* clean Si(100) surface with the p(2×2) buckled-dimer reconstruction, one impact of a neutral 35 eV Ar atom, incident along the normal, on a line that passes 1.79 Å from Si at the top and 0.84 Å from Si 1.4 Å below the top, slab at 0 K, depths below the host's highest atom, negative above it: r²SCAN molecular dynamics (remark: one trajectory, not a mean) Ek(slab) after 31.9 fs 4.55 eV, Ek(slab) after 33.2 fs 5.95 eV, Ek(slab) after 81.6 fs 15.19 eV, Ek(slab) after 210.7 fs 9.24 eV, Ek(slab) after 303.7 fs 8.07 eV, Ek(slab) after 387.7 fs 6.73 eV
* a 6-atom Mo cluster on bare C54-TiSi2(001), lowest form found, unreacted with the surface: r²SCAN+rVV10 (remark: this method missed its lab check; rests on an intact structure that is metastable against reacting with the surface; the thin slab distorts; the surface is metastable, as it has a lower form) energy gain per atom on clustering of isolated adatoms (positive if clustering is favorable) 0.82 eV, energy to remove one atom from the cluster as an isolated adatom 0.70 eV, energy per atom relative to the bulk metal 1.30 eV, mean adsorption energy per atom relative to free atoms (positive = exothermic) 4.69 eV, energy required to break up into separate 4- and 2-atom clusters on the surface 0.71 eV, energy required to break up into separate 3- and 3-atom clusters on the surface 1.63 eV
* amorphous SiO₂ with 4.1×10¹⁴ OH/cm², reaction C3H9Si* + H2O → C3H10OSi + H* at a full inhibitor layer of (dimethylamino)trimethylsilane (bound by SiMe3(NMe2) + H* → SiC3H9* + C2H7N; 2.8 per nm²), 1.45 nm² cell, gas at 10 Pa: transition-state theory on HSE06-D3(BJ)//r²SCAN+rVV10 (remark: r2SCAN+rVV10 missed its lab check on layers' densities and losses; one patch of a glass that a learned potential made; the slab has a lower form) Arrhenius activation energy referenced to the adsorbed state at 250 °C 1.73 eV, log10 of the rate constant from the adsorbed state in s⁻¹ at 250 °C -5.2, log10 of the rate constant of the reverse reaction in s⁻¹ at 250 °C -1.8, log10 γ (γ = reaction probability per collision) at 250 °C -16.7
* gas-phase reaction CoCp(vtms)(CO) → CoCp(CO) + SiMe3(vinyl), vtms: vinyltrimethylsilane: ωB97M(2)//PBE0-D3(BJ) (remark: this method missed its lab check; far from the other functionals) ΔH_diss(298 K) of the bond 265.3 kJ/mol
* a-In-Zn-O (cation ratio In:Zn = 2:1), In atom (bonded to 6 O at 2.10 to 2.62 Å), defect-free, quenched sample 1: r²SCAN with semicore states (remark: such values missed their lab check, which had only other elements; a learned potential made the glass; the sign means little, as η is near 1) ¹¹⁵In quadrupolar coupling constant C_Q 210 MHz
* organosilicate glass (SiCOH) with two methyl groups to three Si (modelled as Si27C18O45H54), reaction Si-O + H2O → Si-OH + H-O of one molecule with one Si-O bond, at one 1.61 Å bond picked as typical, with the attacked Si bonded to 4 O, and the leaving O to 2 Si at an angle of 145° to the bond, at the transition state: r²SCAN+rVV10 (remark: the glass is a bond-switching model) net atomic charge on the attacked Si (Bader) 3.27 e, net Bader charge on the departing O -1.55 e, Bader charge on the O atom of the molecule -1.37 e, partial charge (Bader) on the transferred H 0.67 e
* gas-phase reaction [MoOCl4]2 → 2 MoOCl4: ωB97M-V//PBE0-D3(BJ) (remark: not checked against measurements) enthalpy of dissociation at 298 K 39.4 kJ/mol, ΔG (298 K, 1 bar) -13 kJ/mol, ΔG (500 K, 1 bar) -52 kJ/mol, ΔG (700 K, 1 bar) -90 kJ/mol
* O-precovered Ru(0001) (0.25 ML, hcp sites, 2×2), C atom (in CH3In; bonded to 3 H and In) of reacted InMe3 (split into CH3In (on Ru) and 2 × CH3 (on Ru)), coverage 0.99 per nm²: r²SCAN on r²SCAN+rVV10 geometries (remark: other products may be lower) ground-state Bader charge of C -0.42 e, QTAIM charge of C in the presence of the core hole, including the hole's charge -1.19 e, Bader electrons gained by the adsorbate upon core-hole creation (overestimates the charge transfer) 0.82
* a-Ga-Zn-O (cation ratio Ga:Zn = 1:5), Zn atom (neighbours O at 1.94, 2.01, 2.05 and 2.11 Å; H at 1.73 Å; nearest metal Zn at 2.84 Å; 1.73 Å from the defect) at interstitial H (charge 0; as H on metal; nearest metals Zn at 1.7 Å, Zn at 1.8 Å, Zn at 3.0 Å, Zn at 3.2 Å and Zn at 3.3 Å): HSE06 on r²SCAN geometries (remark: a learned potential made the glass; the isotropic part lacks core polarization; this form is never the stable one in HSE06) A_iso(⁶⁷Zn) -38.1 MHz, zinc-67 principal hyperfine parameter A of smallest magnitude -22.7 MHz, ⁶⁷Zn hyperfine coupling Ayy (intermediate-magnitude principal value) -35.9 MHz, principal value of A(⁶⁷Zn) with the largest magnitude -55.6 MHz
* NaTaO₃ in its perovskite form, stress-free, space group Pnma: r²SCAN+rVV10 (remark: not checked against measurements) effective coordination number (ECoN) of Ta 6, maximum tantalum offset with respect to its site in the ideal structure 0.00 Å, maximum oxygen offset with respect to its site in the ideal structure 0.43 Å
* gas-phase electron-impact dissociative ionization e + GaFI₂ → GaFI⁺ + I + 2e: CCSD(T)//ωB97X-D3(BJ) (remark: not checked against measurements) thermochemical threshold Eth(0 K) 10.90 eV
* amorphous Si₃N₄ surface with 4.3 NH₂ nm⁻² and 4.3 NH nm⁻², reaction N-H* + BuCHCH2 → N-(BuCHCH2·H)* (BuCHCH2 = 1-hexene), 1.16 nm² cell: r²SCAN+rVV10 (remark: this method missed its lab check on barriers; its edge-sharing tetrahedra may be unusually reactive; one patch of a glass that a learned potential made; the slab has a lower form) transition-state energy relative to the adsorbed state 2.04 eV, transition-state energy relative to the separated reactants 1.39 eV
* bare tungsten(110), full inhibitor layer of imidazole (bound by imidazole → C3H3N2* + ½ H2), 1.48 nm² cell, 6.1 molecules per nm²: r²SCAN+rVV10 mean C-W bond length to the surface 2.29 Å, mean N-W bond length to the surface 2.24 Å, mean fragment charge (Bader) for the largest adsorbed piece of a molecule -0.74 e, change in the cell's dipole moment from the uninhibited surface (positive if its positive end points outward) 2.59 e Å
* Ta(110) with adsorbed NH₃ and no other surface species or termination layer, coverage 0.81 per nm², intact: rev-vdW-DF2 shortest N-Ta bond length between adsorbate and surface 2.31 Å
* a free-standing (001) film of 6 cation layers cut from polar orthorhombic (Pca21) Hf0.5Zr0.5O2, polar axis c, Hf and Zr in alternate planes, with 2 × (OH⁻ added on the positive face and H⁺ added on the negative face) per 26 Å² cell, faces named by its polarization as cut: one-shot HSE06 on r²SCAN+rVV10 orbitals and geometries (remark: not checked against measurements; the film left that phase as it relaxed, and what it became depends on the search) slab energy in excess of the bulk crystal and free H₂O at 0 K, divided by the total area of both surfaces 0.216 J m-2, ΔE vs. bulk m-phase (P21/c) and free H₂O at 0 K 126.1 meV per cation
* an isolated pair of neutral Li and Pb atoms, lowest electronic state found, relative to the separate atoms: scalar-relativistic LDA (remark: not checked against measurements; lacks spin-orbit coupling, which matters here) interaction energy at a separation of 1.3 Å 12.00 eV, interaction energy at a separation of 1.4 Å 8.091 eV, interaction energy at a separation of 1.5 Å 5.424 eV, interaction energy at a separation of 1.6 Å 3.445 eV, interaction energy at a separation of 1.8 Å 0.768 eV, interaction energy at a separation of 2 Å -0.627 eV
* gas-phase ion-pair formation e⁻ + Ru(allyl)2 → Ru(allyl)⁺ + allyl⁻ + e⁻: B2GP-PLYP-D3(BJ)//ωB97X-D3(BJ) (remark: not checked against measurements; a ground state's spin is unsure) thermochemical threshold Eth(0 K) 9.50 eV
* gas-phase dissociative ionization e⁻ + PPhCl2 → PCl2⁺ + Ph + 2 e⁻: r²SCAN-D4//ωB97X-D3(BJ) (remark: not checked against measurements) thermochemical threshold Eth(0 K) 11.79 eV
* alpha-Ga2O3 (R-3c), vacancy on O's site, neutral, 1e20 defects/cm³: HSE06 (partly with r²SCAN force constants) + T-matrix and Boltzmann transport (remark: the same calculation in r2SCAN missed its lab check; may not be converged in the phonon mesh; the change in the bonds probably reaches beyond the atoms calculated; a lower structure may have been missed; this charge state may not be the stable one) in-plane (⊥ c) lattice thermal conductivity at room temperature 12.2 W/m-K, lattice contribution to the thermal conductivity in the c direction at room temperature 14.1 W/m-K
* gas-phase dissociative ionization e⁻ + MoOCl(OtBu) → MoCl(OtBu)⁺ + O + 2 e⁻: ωB97M-V//ωB97X-D3(BJ) (remark: not checked against measurements) thermochemical threshold Eth(0 K) 13.79 eV
* asymmetric 50.1° grain boundary (2 -3 0)/(-2 8 -7) (Σ39) in fluorite NiSi2: GGA-PBEsol (remark: not checked against measurements; a lower structure may exist; may depend on the cell's size) GBE 1.07 J m-2
* polar orthorhombic HfO₂ (space group 29) with cation-site Ba at 3.12% and compensating O vacancies on 1.56% of the O sublattice, clamped to the polar phase's (001) plane at +2% biaxial strain, in its own lowest orientation, one quasi-random Hf31BaO63 cell: GGA-PBEsol (remark: not checked against measurements) relative energy with respect to the ferroelectric Pca2_1 film -15.4 meV per formula unit
* H₂O/GaSb(110), clean surface, coverage 0.63 per nm², intact: r²SCAN+rVV10 energy cost of deforming the surface to its adsorbed geometry 0.12 eV, adsorbate contribution to the deformation energy 0.01 eV, adsorbate-slab interaction energy, excluding deformation energies -0.96 eV, nonlocal dispersion contribution to the adsorption energy -0.11 eV, ΔZPE of adsorption 0.09 eV, highest-frequency harmonic mode of the adsorbate 3622 cm-1
* F on O's site in amorphous In-Ga oxide (In:Ga = 1:5), at an O site originally bonded to Ga at 1.91 Å, Ga at 2.06 Å, Ga at 2.07 Å, In at 2.33 Å, Fermi level at the conduction band minimum, against ½F2 and ½O2: r2SCAN meta-GGA (remark: a learned potential made the glass; not checked against measurements; one site in one model) charged-state formation energy (q = +1) -0.83 eV